Computed values

Ca$_2$Ni$_3$ZnSi$_4$ [C222, No. 21] by HSE06 -> density of states within about 0.4 eV of the Fermi energy 0.329 states/eV per atom
ordered Zr$_{0.5}$Ti$_{0.5}$Pd [P4/mmm, No. 123] by SevenNet-l3i5 (machine-learned potential) -> softest optical mode frequency at q = 0 (negative if unstable) 68.46 cm-1
ordered In$_{0.2}$Ga$_{0.8}$As (100) surface [I-4m2, No. 119], 4.1 Å slab by HSE06 -> mean distance to the closest neighbouring atom 2.421 Å, geometric slab thickness excluding atomic radii 3.072 Å, minimum interatomic distance 2.394 Å
HfTaSi [P4/mbm, No. 127] by HSE03 -> volume 17.2 Å^3/atom
Cd3Zn2S5 [Imm2], (100) surface, 7.9 Å film by HSE06 -> surface energy σ 0.40 J m-2
Ti$_2$Co (001) surface [I4/mmm, No. 139], 9.5 Å slab by r²SCAN -> density of states within about 0.2 eV of the Fermi energy 1.248 states/eV per atom, spin polarisation of the electronic states near the Fermi level 62.43 %, largest local spin magnetic moment μ$_{spin}$ 1.074 μB
Ga$_4$Si$_2$TeSe [I-4, No. 82] by AM05 (remark: doubtful: it includes the strain energy of another functional's geometry) -> heat of formation -0.17 eV per atom
ZrTiAs$_2$Te$_2$ [Imm2, No. 44], neutral Te on the Ti site, 30-atom host supercell by LDA -> density of states within about 0.4 eV of the Fermi energy 0.325 states/eV per atom
ZrS2I2, Te substituting for S (site 2 of 2) in a sheet, 1 in 12 by HSE06 -> ionisation energy 6.45 eV
Sc2HfPd3Ge3 [Amm2], (110) surface, 3.7 Å film by PET-MAD-S 1.6 (machine-learned potential) -> surface energy σ 1.80 J m-2
BaNi$_4$O$_8$ [R-3m, No. 166], W replacing Ni (site 1 of 2), x_W = 25% by r²SCAN -> lattice parameter a 5.857 Å, length of lattice vector c 18.75 Å, mean distance between the dopant and its 6 nearest neighbours 1.929 Å, ΔV/V (per-atom volumes) 5.164 %
La2Fe2GeSi [P4mm], neutral Fe vacancy, 24-atom cell by HSE06 -> density of states within about 0.4 eV of the Fermi energy 0.585 states/eV per atom